Task: estimate the r²SCAN result for SrCa2Au3 in P4/mmm.
Answer: crystal density 8.503 g/cm3, mean nearest-neighbour (NN) spacing 3.139 Å, unit-cell parameter a 3.672 Å, c-axis lattice parameter 10.98 Å and average distance from the Au site to its first coordination shell 3.355 Å

Task: estimate the r²SCAN result for ZrCo2Zn in Fm-3m.
Answer: crystal density 8.525 g/cm3, mean nearest-neighbour (NN) spacing 2.589 Å, unit-cell parameter a 5.980 Å and average Zr-site bond length (8 nearest neighbors) 2.589 Å